r2SCAN gives HgMg3O4 (space group No. 215) a formation energy from the elements of -2.22 eV/atom.

r2SCAN predicts that Cs3RbBr3I (space group Amm2) has a formation energy from the elements of -2.04 eV/atom.